First-principles data

| crystal | system | theory | remark | energy of the reaction-path starting point relative to the neutral site and HCl at infinite separation [eV] | energy of the final state with respect to the neutral site plus free HCl [eV] |
|---|---|---|---|---|---|
| intact Si-O bond near the SiO2/Si interface on the (001) face | 0.7 Å into the amorphous SiO2 from interface 1, total charge 0, reaction: among the atoms of Si-O + HCl, a step that breaks Cl-H and forms Si-Cl and O-H | HISS | one path at one site in one model; not checked against measurements | -0.02 | 1.54 |